Computed values

| crystal | space group | system | method | remark | result |
|---|---|---|---|---|---|
| Si3GeSn2 (010) surface | Imm2 | 8.3-Å-thick slab passivated with hydrogen | HSE06@PBE | - | computed energy band gap 1.3 eV |
| GeSi3C3Sn | P3m1 | - | PET-OMat-S (machine-learned potential) | - | single-crystal elastic constant C44 76.83 GPa |
| MnS | R-3m | neutral H_i, 28-atom simulation cell | DFT (PBEsol) | - | net spin magnetisation per cell 1 μ_B; maximum spin magnetic moment on a single atom 3.927 μ_B |
| H2P2ZrO6 | - | neutral V_P in a sheet, 33-atom simulation cell, with respect to the elemental phases | DFT (PBE) | doubtful | defect formation energy 7.6 eV |
| InGaSbAs (11-20) surface | P3m1 | film thickness 8.5 Å | DFT-LDA | - | computed minimum direct band gap 0.981 eV |
| InAlN2 | Pmn2_1 | neutral V_In, 32-atom simulation cell, with respect to the elemental phases | PET-OMat-S (machine-learned potential) | - | defect formation energy 5.6 eV |
| Al | Fm-3m | neutral H interstitial, 27-atom cell, from the pure elements | r2SCAN meta-GGA | doubtful | defect formation energy 0.9 eV |
| CaBe2CS | P3m1 | (11-20) surface, 5.1 Å film | HSE06@PBE | - | EA 1.8 eV |